First-principles data

Task: estimate the DFT-HSE06 result for the (10-1) facet of boron disulfide in P2_1/c, no. 14 (terminated by S (out of BS), with 2 S, B (out of BS), S, B, B, S and BS beneath, from the bulk band edges).
Answer: IP 6.43 eV

Task: estimate the DFT-r2SCAN result for the La_Zr-Sc_Hf complex in HZO in Pc, no. 7 (an ordered alloy) (remark: the host may rearrange around La_Zr–Sc_Hf(+1); the host may rearrange around La_Zr(+1)).
Answer: pairing energy (energy cost of separating the pair) for La_Zr^+1 + Sc_Hf^0 → (La_Zr-Sc_Hf)^+1 0.67 eV

Q: What does r2SCAN+rVV10 with HSE06 band edges give for Y vacancy in RbYS2 in R-3m (in the growth that favours it most) (remark: further charges may be stable)?
A: The ΔE_f(q = -3) with the Fermi energy at the VBM is 7.87 eV.

Q: What does r2SCAN+rVV10 with HSE06 band edges give for the point defect S_In in InSbS3 in Pnma, no. 62?
A: The full width at half maximum of the emission band at 300 K for hole capture at charge 0 is 0.48 eV.

Task: estimate the DFT-r2SCAN result for Mg on Zn's site next to N on O's site in InGaZnO4 in P2/m (an ordered alloy) (remark: Mg_Zn–N_O(+4) has rearranged away from the named sites; Mg_Zn–N_O(+4) may not be converged).
Answer: (+4/0) level relative to the valence band maximum -0.14 eV

Task: estimate the DFT-r2SCAN result for a dilute Si impurity in CsCl-type iron rhodium (remark: it replaces Fe).
Answer: solution energy at the solubility limit 0.16 eV and volume change ΔV -2.6 Å³ per solute atom

Task: estimate the DFT-r2SCAN result for the (311) facet of Gd2ZnO4 in C2/m, no. 12 (terminated by half a plane of Gd2ZnO, with half a plane of O, half a plane of O, half a plane of Gd2ZnO and Gd2ZnO beneath).
Answer: surface formation energy 0.87 J/m2

Q: What does DD-RSH-CAM give for Ti on Al's site in Ca3Al2Si3O12 in Ia-3d?
A: The (+1/0) level relative to the valence band maximum is 4.46 eV, the donor ionization energy (+1/0) is 4.72 eV, the acceptor ionization energy (0/−1) is 7.51 eV and the (0/−1) level's depth below the conduction band minimum is 1.67 eV.

Task: estimate the DFT-r2SCAN result for the (311) facet of Sr2YbReO6 in Fm-3m, no. 225 (terminated by 2 O (out of SrO2), with Re beneath).
Answer: vacuum work function 3.90 eV

Task: estimate the DFT-r2SCAN result for an excess electron self-trapped as a small polaron in chalcopyrite zinc germanium phosphide in I-42d, no. 122 (remark: no self-trapped carrier was found).
Answer: self-trapping energy E_ST 0.00 eV

Task: estimate the DFT-HSE06 result for the point defect Ge_i in alpha-germanium monosulfide (remark: further charges may be stable).
Answer: (+4/+2) level relative to the valence band maximum 0.06 eV, (+4/+2) level's depth below the conduction band minimum 1.63 eV, (+2/0) level relative to the valence band maximum 0.74 eV and (+2/0) level's depth below the conduction band minimum 0.95 eV

Q: What does DFT-r2SCAN give for the (001) facet of Gd3NbO7 in Cmcm, no. 63 (Gd2O3-terminated, with 2 O beneath, from the bulk band edges)?
A: The electron affinity χ is 1.25 eV.